Task: estimate the DFT-PBEsol result for Li<sub>2</sub>SiF<sub>6</sub> (#150).
Answer: electron effective mass m* 0.67 m₀

Q: What does PET-OMat-S (machine-learned potential) give for ZrCu<sub>4</sub>Al<sub>8</sub> (#139)?
A: The bulk modulus B is 110 GPa.

Q: What does DFT-HSE06 give for Rb<sub>2</sub>ZnSnTe<sub>4</sub> (#121) (uniaxial strain ∥ [001]: -1%)?
A: The electron effective mass m* is 0.35 m₀.

Task: estimate the DFT-PBEsol result for Pb<sub>4</sub>Sn<sub>3</sub>S<sub>7</sub> (#160).
Answer: E<sub>f</sub> -0.51 eV/atom